Calculated properties

compound & symmetry & functional & optical dielectric constant (real part, 633 nm) & ε″(633 nm) \\
\hline
YAuAl & P$\bar{6}$2m & r²SCAN & -2.0 & 19 \\
BaAgAl$_{2}$ & Cmcm & r²SCAN & 0.38 & 17 \\
LaAuAl$_{4}$Si$_{2}$ & R$\bar{3}$m & r²SCAN & 11 & 21 \\
Cu$_{6}$AgGa & P$\bar{6}$m2 & r²SCAN & -18 & 9.5 \\